{"compound": "BiSbTeSe2", "space_group": "R3m, No. 160", "method": "revPBE+D3", "remark": "of the electrons alone, at long wavelengths", "index of refraction (n)": 5.82, "birefringence Δn": 0.783}
{"compound": "c-In2O3", "experimental value": "refractive index = 1.95 (at 1250 nm)", "method": "DFT-PBE", "remark": "of the electrons alone, at long wavelengths", "index of refraction (n)": 2.24, "birefringence Δn": 0.000}
{"compound": "rhombohedral perovskite PrAlO3", "system": "after r2SCAN+rVV10 structural relaxation", "method": "DFT-r2SCAN", "remark": "of the electrons alone, at long wavelengths", "index of refraction (n)": 2.07, "birefringence Δn": 0.0203}
{"compound": "monazite-type SmPO4", "method": "r²SCAN0", "remark": "of the electrons alone, at long wavelengths", "index of refraction (n)": 1.75, "birefringence Δn": 0.0567}
{"compound": "cubic ZnS", "system": "using the r²SCAN-relaxed structure", "experimental value": "refractive index = 2.4 (cubic, at 632 nm, 298 K); ZnS (wurtzite, P63mc): size of the birefringence = 0.004 (single crystal, at 1400 nm)", "method": "r²SCAN with independent particles and HSE06's gap, at long wavelengths", "index of refraction (n)": 2.28, "birefringence Δn": 0.000}
{"compound": "rock-salt KI", "experimental value": "refractive index = 1.7184 (cubic, at 405 nm)", "method": "r²SCANh", "remark": "of the electrons alone, at long wavelengths", "index of refraction (n)": 1.64, "birefringence Δn": 0.000}
{"compound": "X2 phase Y2SiO5", "system": "using the r²SCAN-relaxed structure", "experimental value": "refractive index = 1.8 (at 420 nm, at emission peak wavelength)", "method": "r²SCAN with independent particles and G0W0's gap, at long wavelengths", "index of refraction (n)": 1.74, "birefringence Δn": 0.0214}
{"compound": "perovskite KZnF3", "experimental value": "refractive index = 1.53 (at 589 nm)", "method": "DFT-r2SCAN", "remark": "of the electrons alone, at long wavelengths", "index of refraction (n)": 1.50}
{"compound": "AlAs", "experimental value": "refractive index = 3.2 (zincblende, 298 K)", "method": "B3LYP", "remark": "of the electrons alone, at long wavelengths", "index of refraction (n)": 2.85, "birefringence Δn": 0.000}
{"compound": "sanmartinite (ZnWO4)", "system": "crystal structure from r2SCAN with D4 dispersion", "experimental value": "refractive index = 2.19 (single crystal, at 633 nm)", "method": "DFT-r2SCAN", "remark": "of the electrons alone, at long wavelengths", "index of refraction (n)": 2.22, "birefringence Δn": 0.158}
{"compound": "rock-salt NaF", "space_group": "Fm-3m, No. 225", "experimental value": "refractive index = 1.3258 (NaCl structure, at 589 nm, 298 K)", "method": "HSE06+D3", "remark": "of the electrons alone, at long wavelengths", "index of refraction (n)": 1.34, "birefringence Δn": 0.000}
{"compound": "galena (PbS)", "system": "after r2SCAN+rVV10 structural relaxation", "experimental value": "refractive index = 4.3 (galena, at 589 nm)", "method": "r²SCAN+rVV10 with independent particles and G0W0's gap", "remark": "at long wavelengths", "index of refraction (n)": 3.65, "birefringence Δn": 0.000}
{"compound": "Ca2AlNbO6", "space_group": "P21/c, No. 14", "method": "PBE+D3", "remark": "of the electrons alone, at long wavelengths", "index of refraction (n)": 2.14, "birefringence Δn": 0.0194}
{"compound": "Ba2YTaO6", "space_group": "Fm-3m, No. 225", "method": "DFT-HSE06", "remark": "of the electrons alone, at long wavelengths", "index of refraction (n)": 2.01, "birefringence Δn": 0.000}
{"compound": "EuWO4", "space_group": "I41/a", "method": "PBE0", "remark": "of the electrons alone, at long wavelengths", "index of refraction (n)": 1.92, "birefringence Δn": 0.0141}
{"compound": "rock-salt MgS", "system": "using the r²SCAN-relaxed structure", "experimental value": "refractive index = 2.271 (at 589 nm, 298 K)", "method": "DFT-PBEsol", "remark": "on the structure from r²SCAN, of the electrons alone, at long wavelengths", "index of refraction (n)": 2.35, "birefringence Δn": 0.000}
{"compound": "Ca3ZrSi2O9", "space_group": "P21/c, No. 14", "experimental value": "refractive index = 1.652 (baghdadite, single crystal, at 589 nm, least principal value, natural, about 11% Ti on Zr site)", "method": "r²SCANh", "remark": "of the electrons alone, at long wavelengths", "index of refraction (n)": 1.74, "birefringence Δn": 0.0266}
{"compound": "YAlO3", "space_group": "Pnma, No. 62", "experimental value": "refractive index = 1.97 (mean index), size of the birefringence = 0.017 (single crystal, at 589 nm)", "method": "r²SCAN0", "remark": "of the electrons alone, at long wavelengths", "index of refraction (n)": 1.89, "birefringence Δn": 0.0236}
{"compound": "double perovskite Ba2MgWO6", "space_group": "Fm-3m, No. 225", "method": "DFT-r2SCAN", "remark": "of the electrons alone, at long wavelengths", "index of refraction (n)": 2.05}
{"compound": "hübnerite (MnWO4)", "system": "at the r2SCAN-D3 optimized geometry", "experimental value": "refractive index = 2.22 (huebnerite, at 589 nm), size of the birefringence = 0.13 (hübnerite, single crystal, at 589 nm)", "method": "DFT-HSE06", "remark": "on the structure from r²SCAN+D3, of the electrons alone, at long wavelengths", "index of refraction (n)": 2.23, "birefringence Δn": 0.158}
{"compound": "rynersonite (CaTa2O6)", "system": "after r2SCAN+rVV10 structural relaxation", "method": "DFT-r2SCAN", "remark": "of the electrons alone, at long wavelengths", "index of refraction (n)": 2.14, "birefringence Δn": 0.181}
{"compound": "spinel CdCr2S4", "space_group": "Fd-3m", "experimental value": "refractive index = 2.84 (spinel, at 10000 nm, 298 K, ellipsometry)", "method": "B3LYP", "remark": "of the electrons alone, at long wavelengths", "index of refraction (n)": 2.73, "birefringence Δn": 0.000}
{"compound": "rock-salt CaS", "space_group": "Fm-3m, No. 225", "system": "crystal structure from r2SCAN with D4 dispersion", "method": "DFT-r2SCAN", "remark": "of the electrons alone, at long wavelengths", "index of refraction (n)": 2.15, "birefringence Δn": 0.000}
{"compound": "α′-NaV2O5", "method": "revPBE", "remark": "of the electrons alone, at long wavelengths", "index of refraction (n)": 2.52, "birefringence Δn": 1.38}